Computed values

Within r²SCAN, ordered Cd0.5Zn0.5Te [I-42d] is found to have a net magnetic moment μ of 0.00 μ_B/atom.